According to r2SCAN on HSE06 geometries, Mn substituting for Ga (Mn_Ga) in InGaZnO₄ (IGZO) (space group P2/m) (Ga and Zn ordered in rows, charge +1, spin 3/2, about Cs symmetry, nucleus: In with 6 O at 2.13 to 2.26 Å, 3.62 Å from the atom with the most spin, mean of 2 alike) (remark: the sign means little, as η is near 1) has a quadrupolar coupling constant CQ of ¹¹⁵In of -155 MHz.
According to RPBE//r2SCAN+rVV10, the reaction O-H* + SiH2I2 → O-SiHI2* + H2 (first ligand exchange) on α-cristobalite SiO₂(101) with a single-silanol surface concentration of 4.9 × 10¹⁴ cm⁻² (calculated in a cell of 1.63 square nanometers) (remark: not checked against measurements) has an adsorption energy E_ads of the reactant (negative = exothermic) of 0.27 eV, an energy of the separated products relative to the separated reactants of -0.65 eV, a reaction energy from isolated reactants to adsorbed products (before desorption) of -0.64 eV and an energy change on desorption of the product molecule (adsorbed → gas) of -0.01 eV.
According to transition-state theory on rev-vdW-DF2//r2SCAN+rVV10, the reaction Ru(chd)(CO)3 → Ru(chd)(CO)2* + CO* (Ru(chd)(CO)3 = tricarbonyl(1,3-cyclohexadiene)ruthenium) at a full inhibitor layer of acetylacetone (enol) (bound by Hacac → C5H7O2* + ½ H2; 2.5 per nm²) on clean (0001) facet of Ru (1.57 nm² periodic slab, gas held at 10 Pa) (remark: not checked against measurements; from a constrained structure, not a true saddle; the inhibitors move aside, over an unknown barrier; the top may be a constrained point on the way into the layer; with estimated vibrations) has an Arrhenius activation energy of the reaction from the adsorbed state at 250 °C of 1.44 eV, a log10 of the rate constant from the adsorbed state in s⁻¹ at 250 °C of -1.8, a log10 of the backward rate constant (s⁻¹) at 250 °C of -8.8 and a lg of the reactive collision probability at the surface at 250 °C of -14.5.
According to transition-state theory on r2SCAN+rVV10, the reaction [C4H11O3P]* + Ru(tmm)(CO)3 → [C4H11O3P]Ru(tmm)(CO)2* + CO (Ru(tmm)(CO)3 = tricarbonyl(trimethylenemethane)ruthenium) at a full inhibitor layer of butylphosphonic acid (bound by BuPO3H2 + OH* → PC4H10O3* + H2O; 3.3 per nm²) on amorphous HfO2 with 6.7 OH per nm² (1.19 nm² cell, gas at 10 Pa) (remark: not checked against measurements; one patch of a glass that a learned potential made; with estimated vibrations) has a log10 k_des (k_des in s⁻¹) for the gaseous product at 250 °C of 12.9 and a lg of the reactive collision probability at the surface at 250 °C of -22.0.
According to optB88-vdW//r2SCAN+rVV10, MoCl5 adsorbed on a full inhibitor layer of benzenethiol (bound by PhSH → C6H5* + S* + ½ H2; 2.0 per nm²), less one molecule per cell, on clean (110) facet of Mo (cell footprint 1.54 nm²) (remark: not checked against measurements) has an adsorption energy of the intact molecule, negative when bound of -6.17 eV.
According to DFT (LDA), a perovskite CaTiO₃ supercell of 8 formula units with 1 Ti replaced by Y and another 1 by Nb (lowest-energy configuration found, zero stress, space group P1, pseudocubic axes with a ≤ b ≤ c) (remark: not checked against measurements; includes local shifts around the defects) has a polar displacement parallel to a averaged over titanium sites of 0.029 Å, a mean polar displacement Δ_Ti along b of 0.004 Å and a polar displacement parallel to c averaged over titanium sites of 0.010 Å.
At the rev-vdW-DF2 level, an adlayer of CN on Si-terminated NiSi2(111) (1.15 nm² cell) (remark: not checked against measurements) shows an adsorbate formation energy, averaged over all adsorbates at 0.9/nm², with respect to CH₄(g), NH₃(g) and H₂(g) of 2.59 eV, an adsorbate formation energy, averaged over all adsorbates at 3.5/nm², with respect to CH₄(g), NH₃(g) and H₂(g) of 2.73 eV, an adsorbate formation energy, averaged over all adsorbates at 5.2/nm², with respect to CH₄(g), NH₃(g) and H₂(g) of 2.79 eV and an adsorbate formation energy, averaged over all adsorbates at 7.8/nm², with respect to CH₄(g), NH₃(g) and H₂(g) of 2.86 eV.